Calculated properties

Crystal & Case & Method & Remark & Result \\
\hline
amorphous InGaZnO_x (In/Ga/Zn molar ratio 2/1/1) & O atom (bonded to 1 In, 1 Ga and 1 Zn at 1.86 to 2.14 Å), defect-free quenched configuration #6 & r2SCAN with semicore states & such values missed their lab check; a learned potential made the glass; the sign means little, as η is near 1 & ¹⁷O quadrupole coupling C_Q (eQV_zz/h) 4.82 MHz \\
amorphous InGaZnO_x (In/Ga/Zn molar ratio 1/3/2) & O atom (bonded to 3 Ga; 3.63 Å from the defect) at interstitial H (charge -1; as a hydroxyl; nearest metals Zn at 2.4 Å, In at 2.7 Å, In at 2.8 Å, Ga at 2.8 Å and Ga at 3.0 Å) & DFT-r2SCAN & such values missed their lab check; a learned potential made the glass; it may ionize in a larger cell; metals trap two of the electrons, and in HSE06 such forms are almost never as stable as charge +1 & ¹⁷O quadrupole coupling C_Q (eQV_zz/h) 3.92 MHz; η_Q 0.17 \\
amorphous InGaZnO4 of low density (4.75 g/cm³) & O atom (bonded to 2 Ga and 1 Zn; 3.11 Å from the defect) at an O vacancy (charge +2; the missing O was bonded to 1 Ga and 2 Zn; nearest metals Ga at 2.5 Å, Zn at 2.8 Å, Zn at 2.9 Å, In at 3.0 Å and Ga at 3.7 Å) & LAK on r2SCAN geometries & such values missed their lab check; a learned potential made the glass & ¹⁷O quadrupole coupling C_Q (eQV_zz/h) 5.78 MHz \\
amorphous InGaZnO_x (In/Ga/Zn molar ratio 10/1/1) & O atom (bonded to 2 In and 1 Ga at 1.81 to 2.16 Å), defect-free quenched configuration #4 & DFT-r2SCAN & such values missed their lab check; a learned potential made the glass & ¹⁷O quadrupole coupling C_Q (eQV_zz/h) 4.12 MHz; η_Q 0.49 \\
amorphous In-Ga-Zn oxide (In:Ga:Zn = 4:2:3) & O atom (bonded to 2 In and 1 Zn at 1.92 to 2.12 Å), defect-free, quenched sample 6 & LAK on r2SCAN geometries & such values missed their lab check; a learned potential made the glass & ¹⁷O quadrupole coupling C_Q (eQV_zz/h) 5.08 MHz \\
amorphous In-Ga mixed oxide with a molar In-to-Ga ratio of 1:1 & O atom (bonded to 2 In and 1 Ga; 2.54 Å from the defect) at an O vacancy (charge +2; the missing O was bonded to 3 In; nearest metals In at 1.9 Å, In at 2.3 Å, In at 2.4 Å, In at 3.1 Å and Ga at 3.2 Å) & LAK on r2SCAN geometries & such values missed their lab check; a learned potential made the glass & ¹⁷O quadrupole coupling C_Q (eQV_zz/h) -3.33 MHz \\
amorphous InGaZnO_x (In/Ga/Zn molar ratio 1/1/4) & O atom (bonded to 2 In and 2 Zn; 3.09 Å from the defect) at an O vacancy (charge +2; the missing O was bonded to 1 In and 3 Zn; nearest metals In at 2.0 Å, Zn at 2.4 Å, Zn at 2.4 Å, Zn at 2.5 Å and Zn at 3.1 Å) & LAK on r2SCAN geometries & such values missed their lab check; a learned potential made the glass & ¹⁷O quadrupole coupling C_Q (eQV_zz/h) 2.10 MHz \\
amorphous In-Ga oxide (In:Ga = 3:1) & O atom (bonded to 2 In and 2 Ga; 3.73 Å from the defect) at interstitial H (charge +1; as a hydroxyl; nearest metals Ga at 2.4 Å, In at 2.5 Å, Ga at 2.5 Å, In at 2.6 Å and In at 3.3 Å) & LAK on r2SCAN geometries & such values missed their lab check; a learned potential made the glass; the sign means little, as η is near 1 & ¹⁷O quadrupole coupling C_Q (eQV_zz/h) -2.34 MHz \\
amorphous In-Ga-Zn oxide (In:Ga:Zn = 1:1:2) & O atom (bonded to 2 In and 2 Zn; 3.21 Å from the defect) at an O vacancy holding two H (charge 0; as two H on metals; the missing O was bonded to 2 In and 2 Zn; nearest metals Zn at 1.8 Å, In at 2.2 Å, In at 2.4 Å, Zn at 3.0 Å and Ga at 3.4 Å) & LAK on r2SCAN geometries & such values missed their lab check; a learned potential made the glass & ¹⁷O quadrupole coupling C_Q (eQV_zz/h) -2.26 MHz \\
amorphous InGaZnO_x (In/Ga/Zn molar ratio 1/2/1) & O atom (bonded to 1 In and 2 Zn at 1.89 to 1.98 Å), defect-free quenched configuration #2 & DFT-r2SCAN & such values missed their lab check; a learned potential made the glass & ¹⁷O quadrupole coupling C_Q (eQV_zz/h) 5.34 MHz; η_Q 0.83 \\
amorphous In-Ga-Zn oxide (In:Ga:Zn = 2:2:1) & O atom (bonded to 3 In at 2.07 to 2.12 Å), defect-free, quenched sample 2 & LAK on r2SCAN geometries & such values missed their lab check; a learned potential made the glass & ¹⁷O quadrupole coupling C_Q (eQV_zz/h) 2.42 MHz \\
amorphous InGaZnO_x (In/Ga/Zn molar ratio 3/1/2) & O atom (bonded to 2 In and 1 Ga; 3.46 Å from the defect) at an O vacancy (charge 0; the missing O was bonded to 1 In, 1 Ga and 2 Zn; nearest metals Ga at 1.7 Å, In at 1.9 Å, Zn at 2.4 Å, Zn at 2.9 Å and Zn at 2.9 Å) & LAK on r2SCAN geometries & such values missed their lab check; a learned potential made the glass; includes a lasting rearrangement of the glass & ¹⁷O quadrupole coupling C_Q (eQV_zz/h) 4.33 MHz \\